CuAl6Ge2 (P-62m) | HISS | calculated band gap 0.0 eV
Na4AuIBrCl (P2/m), ε = +1.6% along [001], all other strain components zero | HSE06 | calculated band gap 2.8 eV
CdPbGeO4 (Pmc21), +0.8% biaxial strain in the (100) plane | HSE06 (remark: doubtful) | calculated band gap 0.3 eV
KAgO2 (C2/c), +1.5% biaxial strain in the (001) plane | HSE06 | calculated band gap 2.9 eV
Mg3Zn4S5Se2 (R3m), +1.2% shear, axes [0001] and [11-20] | HSE06 | calculated band gap 2.9 eV
Zr2TiS5Se (Cm) | PBEsol | calculated band gap 0.4 eV
ScZnRhO4 (scandium zinc rhodium oxide) (Imma), +1.5% equibiaxial strain in (100), other strain components zero | HSE06 | calculated band gap 2.6 eV
GeS2 (I-42d), biaxial ε∥ = +1.5%, (001) plane | HSE06 | calculated band gap 3.8 eV [experiment: unstrained GeS2 (amorphous): optical gap 3.15 eV]